In2GaAl2Sb5 (space group Imm2), (100) surface, 6.8 Å film by DFT (LDA) → electron affinity (EA) 4.7 eV
trirutile MgO6Sb2 (100), d_slab = 4.7 Å by DFT-PBE → electron affinity (EA) 6.3 eV
HfSSe (space group R3m), 2D sheet, 2L by DFT-PBEsol (remark: doubtful) → electron affinity (EA) 6.0 eV
La2O6S (001) (space group C2/c), d_slab = 8.1 Å by DFT (LDA) → electron affinity (EA) 1.1 eV
LaYSc2O6 (space group Cm), (010) surface, 3.5 Å film by DFT (LDA) → electron affinity (EA) 2.7 eV
KNa2AsO4 (space group I-42m), (100) surface, 11.5 Å film by DFT-PBEsol → electron affinity (EA) 3.0 eV
N2SiZn (11-20) (space group P3m1), d_slab = 6.1 Å by PBEsol+D3(BJ) → electron affinity (EA) 4.1 eV
CaAlAs (space group P3m1), (11-20) surface, 9.9 Å film by DFT (r2SCAN) → electron affinity (EA) 3.3 eV